Simulation summary

Crystal; Case; Functional; Remark; Mean phonon-defect scattering rate from the force-constant change alone (2 THz) [ns⁻¹]; Mean phonon-defect scattering rate from the force-constant change alone (3 THz) [ns⁻¹]; Mean phonon-defect scattering rate from the force-constant change alone (4 THz) [ns⁻¹]; Mean phonon-defect scattering rate from the force-constant change alone (6 THz) [ns⁻¹]; Mean phonon-defect scattering rate from the force-constant change alone (8 THz) [ns⁻¹]; Mean phonon-defect scattering rate from the force-constant change alone (12 THz) [ns⁻¹]
zinc-blende SiC; Na interstitial, +1 charge state, 1 × 10²⁰ defects per cm³, excluding phonon scattering by free carriers; r²SCAN + T-matrix and Boltzmann transport; "this method missed its lab check on dopants that give free carriers; the defect's scattering is probably a little low"; 0.10; 0.58; 2.1; 13; 59; 180